## In3P2As (I4/mmm, tetragonal), aluminum atom occupying an indium lattice site (AlIn) (next to 1 As and 5 P), 1 in every 15 substituted
DFT-PBEsol results
electronic density of states near the Fermi level (within about 0.4 eV): 0.462 states/eV per atom

## WGeSi (I4mm, tetragonal), bismuth atom occupying a silicon lattice site (BiSi), 1 in every 9 substituted
DFT-PBE results
electronic density of states near the Fermi level (within about 0.4 eV): 0.228 states/eV per atom

## LaBC (I4mm), Ba substituting for La, 1 in 8
DFT (r2SCAN) results
electronic density of states near the Fermi level (within about 0.4 eV): 0.369 states/eV per atom

## ZrBr3 (P63/mcm, hexagonal), neutral bromine vacancy (VBr), simulation box of 24 atoms
PBE+D3(BJ) results
remark: doubtful
electronic density of states near the Fermi level (within about 0.4 eV): 0.431 states/eV per atom

## Au2Ag3Cu3 (P4mm, tetragonal)
WC results
electronic density of states near the Fermi level (within about 0.4 eV): 0.259 states/eV per atom

## Ru6Ga5Al (Pmmm, orthorhombic), neutral aluminum-on-gallium antisite (AlGa) (site 1 of 3), simulation box of 24 atoms
DFT-PBE results
electronic density of states near the Fermi level (within about 0.4 eV): 0.793 states/eV per atom

## ordered Hf0.5Ti0.5NbN2 (Pmm2, orthorhombic), neutral titanium vacancy (VTi), simulation box of 32 atoms
DFT (r2SCAN) results
electronic density of states near the Fermi level (within about 0.4 eV): 0.360 states/eV per atom

## MgAl3Si8 (R-3m, rhombohedral)
DFT-PBEsol results
electronic density of states near the Fermi level (within about 0.4 eV): 0.290 states/eV per atom
arithmetic mean of the Voigt and Reuss shear moduli: 47.04 GPa
E_VRH: 117.2 GPa
C11: 156.5 GPa
C12: 47.98 GPa
C13: 40.06 GPa

## TiNb2MoN4 (P-6m2), Bi substituting for Mo, 1 in 4
DFT-PBEsol results
electronic density of states near the Fermi level (within about 0.4 eV): 0.523 states/eV per atom

## C15 ZrV2 (Fd-3m, cubic)
r2SCAN+rVV10 results
electronic density of states near the Fermi level (within about 0.4 eV): 1.907 states/eV per atom

## Ti4CN3 (P4/mmm, tetragonal)
optB88-vdW results
electronic density of states near the Fermi level (within about 0.4 eV): 0.382 states/eV per atom

## fcc Ir (Fm-3m), Pd substituting for Ir, 1 in 27
RPBE results
electronic density of states near the Fermi level (within about 0.4 eV): 0.988 states/eV per atom